First-principles data

CaMnO3 (I4/mcm) | GGA-PBEsol | lattice constant a 5.180 angstrom | lattice parameter c 7.541 angstrom | theoretical density 4.694 g/cm3 | average nearest-neighbor distance 1.975 angstrom
ZnCd3S4 (Cm) | GGA-PBEsol | lattice constant a 14.91 angstrom | b lattice parameter 4.020 angstrom | lattice parameter c 6.990 angstrom | theoretical density 4.755 g/cm3 | average nearest-neighbor distance 2.420 angstrom | angle β between the conventional lattice vectors a and c 117.8 deg
ordered TiS1.5Te0.5 (P3m1), -2% equibiaxial strain in (0001) | PBE+D3(BJ) | lattice constant a 3.296 angstrom | lattice parameter c 12.33 angstrom | theoretical density 4.574 g/cm3 | average nearest-neighbor distance 2.468 angstrom | distance from sulfur to the closest atom in its first coordination shell 2.360 angstrom | longest S bond length in the first coordination shell 2.434 angstrom
kalsilite (KAlSiO4) (P63), +1% biaxial strain in the (0001) plane | GGA-PBEsol | lattice constant a 5.210 angstrom | lattice parameter c 8.780 angstrom | theoretical density 2.545 g/cm3 | average nearest-neighbor distance 1.836 angstrom | distance from oxygen to the closest atom in its first coordination shell 1.625 angstrom | longest O bond length in the first coordination shell 1.755 angstrom; vs expt.: unstrained KAlSiO4 (kalsilite, P63): a = 5.16, c = 8.703 Å (298 K, X-ray diffraction), density 2.6 g/cm³
YSc4AlN6 (P4mm), -2% biaxial strain in the (001) plane | GGA-PBEsol | lattice constant a 3.125 angstrom | lattice parameter c 13.68 angstrom | theoretical density 4.721 g/cm3 | average nearest-neighbor distance 2.128 angstrom | distance from scandium to the closest atom in its first coordination shell 2.056 angstrom | longest Sc bond length in the first coordination shell 2.340 angstrom
ordered In0.5Al0.5P (P3m1), under uniaxial strain of +1% in the [1-100] direction | GGA-PBEsol | lattice constant a 4.036 angstrom | lattice parameter c 19.64 angstrom | theoretical density 3.688 g/cm3 | average nearest-neighbor distance 2.428 angstrom | distance from indium to the closest atom in its first coordination shell 2.499 angstrom | longest In bond length in the first coordination shell 2.547 angstrom
cadmium zinc telluride (Cd5ZnTe6) (C2/m) | r²SCAN | lattice constant a 22.32 angstrom | b lattice parameter 4.278 angstrom | lattice parameter c 7.629 angstrom | theoretical density 6.751 g/cm3 | average nearest-neighbor distance 2.831 angstrom | angle β between the conventional lattice vectors a and c 109.8 deg
Ge2 Ir1 Ni7 Si6 (Pm) | GGA-PBE | lattice constant a 5.278 angstrom | b lattice parameter 3.397 angstrom | lattice parameter c 11.53 angstrom | theoretical density 7.367 g/cm3 | average nearest-neighbor distance 2.319 angstrom | angle β between the conventional lattice vectors a and c 90.23 deg
thulium nickel arsenide (TmNiAs) (P63/mmc) | GGA-PBE | lattice constant a 4.037 angstrom | lattice parameter c 15.03 angstrom
SrRuO3 (I4/mcm), +2% uniaxial strain along [110] | GGA-PBE | lattice constant a 5.607 angstrom | lattice parameter c 7.991 angstrom | theoretical density 6.259 g/cm3 | average nearest-neighbor distance 2.118 angstrom | distance from oxygen to the closest atom in its first coordination shell 1.993 angstrom | longest O bond length in the first coordination shell 2.035 angstrom; vs expt.: unstrained SrRuO3 (orthorhombic, Pnma): density 6.484 g/cm³
ordered Hf0.8Zr0.2C (I4/mmm) | GGA-PBE | lattice constant a 3.296 angstrom | lattice parameter c 23.29 angstrom | theoretical density 11.36 g/cm3 | average nearest-neighbor distance 2.320 angstrom | distance from zirconium to the closest atom in its first coordination shell 2.330 angstrom | longest Zr bond length in the first coordination shell 2.348 angstrom
NiAs-type chromium monotelluride, under uniaxial strain of -1% in the [11-20] direction | r²SCAN | lattice constant a 4.135 angstrom | lattice parameter c 6.453 angstrom | theoretical density 6.292 g/cm3 | average nearest-neighbor distance 2.867 angstrom | distance from tellurium to the closest atom in its first coordination shell 2.867 angstrom | longest Te bond length in the first coordination shell 2.888 angstrom; vs expt.: unstrained CrTe (NiAs type, P63/mmc): a = 3.981, c = 6.211 Å
A15 Ti3Ir (Pm-3n), under uniaxial strain of -2.4% in the [111] direction | GGA-PBE | lattice constant a 5.018 angstrom | theoretical density 8.835 g/cm3 | average nearest-neighbor distance 2.569 angstrom | distance from titanium to the closest atom in its first coordination shell 2.511 angstrom | longest Ti bond length in the first coordination shell 3.116 angstrom | mean transverse normal strain 1.236 %; vs expt.: unstrained Ti3Ir (A15, Pm-3n): a = 5.009 Å
C1 N5 V6 (P2/m), -1% equibiaxial strain in (001) | r²SCAN | lattice constant a 4.986 angstrom | b lattice parameter 2.874 angstrom | lattice parameter c 7.204 angstrom | theoretical density 6.237 g/cm3 | average nearest-neighbor distance 2.026 angstrom | distance from nitrogen to the closest atom in its first coordination shell 2.039 angstrom
B1 C2 N1 (P2221), at a pressure of 4 GPa | GGA-PBE | lattice constant a 3.589 angstrom | b lattice parameter 3.638 angstrom | lattice parameter c 3.595 angstrom | theoretical density 3.455 g/cm3 | average nearest-neighbor distance 1.550 angstrom | distance from carbon to the closest atom in its first coordination shell 1.536 angstrom
GeSiO4 (P21), +3% biaxial strain in the (001) plane | DFT-LDA | lattice constant a 5.040 angstrom | b lattice parameter 5.067 angstrom | lattice parameter c 6.883 angstrom | theoretical density 3.112 g/cm3 | average nearest-neighbor distance 1.657 angstrom | distance from oxygen to the closest atom in its first coordination shell 1.611 angstrom
niobium ruthenium iridium oxide (NbRu2IrO8) (Cmm2), under uniaxial strain of +2% in the [001] direction | DFT-LDA | lattice constant a 6.360 angstrom | b lattice parameter 6.485 angstrom | lattice parameter c 6.168 angstrom | theoretical density 8.032 g/cm3 | average nearest-neighbor distance 1.947 angstrom | distance from ruthenium to the closest atom in its first coordination shell 1.912 angstrom
Mo1 Se1 Te1 (P-3m1), +1.2% equibiaxial strain in (0001) | rev-vdW-DF2 | lattice constant a 3.459 angstrom | lattice parameter c 13.48 angstrom | theoretical density 7.192 g/cm3 | average nearest-neighbor distance 2.619 angstrom | distance from selenium to the closest atom in its first coordination shell 2.565 angstrom | longest Se bond length in the first coordination shell 2.565 angstrom
ordered Sn0.5Si0.5O2 (Cmmm) | GGA-PBEsol | lattice constant a 6.278 angstrom | b lattice parameter 6.436 angstrom | lattice parameter c 2.956 angstrom | theoretical density 5.860 g/cm3 | average nearest-neighbor distance 1.844 angstrom | distance from silicon to the closest atom in its first coordination shell 1.770 angstrom
palladium nickel silicide (PdNiSi2) (P21/m), -1% equibiaxial strain in (001) | GGA-PBE | lattice constant a 5.364 angstrom | b lattice parameter 3.378 angstrom | lattice parameter c 5.984 angstrom | theoretical density 6.777 g/cm3 | average nearest-neighbor distance 2.347 angstrom | distance from palladium to the closest atom in its first coordination shell 2.450 angstrom
MgSiP2 (Pna21) | GGA-PBEsol | lattice constant a 6.548 angstrom | b lattice parameter 8.052 angstrom | lattice parameter c 6.324 angstrom | theoretical density 2.278 g/cm3 | average nearest-neighbor distance 2.311 angstrom; vs expt.: MgSiP2 (chalcopyrite, I-42d): density 2.29 g/cm³ (from lattice constants)
Sc2O2Se (I4/mmm) | GGA-PBEsol | lattice constant a 3.589 angstrom | lattice parameter c 11.23 angstrom | theoretical density 4.610 g/cm3 | average nearest-neighbor distance 2.271 angstrom | distance from scandium to the closest atom in its first coordination shell 2.063 angstrom | longest Sc bond length in the first coordination shell 2.063 angstrom
tin zirconium titanium oxide (Sn2ZrTiO6) (P4mm), at a pressure of 8 GPa | GGA-PBE | lattice constant a 5.536 angstrom | lattice parameter c 4.265 angstrom | theoretical density 6.003 g/cm3 | average nearest-neighbor distance 1.997 angstrom | distance from oxygen to the closest atom in its first coordination shell 1.735 angstrom | longest O bond length in the first coordination shell 2.077 angstrom
iridium oxide (Ir3O8) (Cmmm) | GGA-PBE | lattice constant a 6.259 angstrom | b lattice parameter 10.93 angstrom | lattice parameter c 3.711 angstrom | theoretical density 9.215 g/cm3 | average nearest-neighbor distance 1.909 angstrom